formula; symmetry; case; method; remark; ΔEb for electron capture, q = +2 (classical, from potential energy curves along the configuration coordinate) [eV]; non-radiative electron-capture barrier by Marcus theory, starting from charge state +2 [eV]; Marcus activation energy for hole capture by the defect in charge state +1 [eV]
indium gallium zinc oxide; #10; Sb at the Ga position, with its cations ordered, net spin 0 μB at charge +2 and 1 μB at charge +1; DD-r²SCAN; "one charge is never the lowest (negative U); from an extrapolated curve; such barriers missed their lab check, and real ones can be far lower"; 0.04; 0.06; 0.75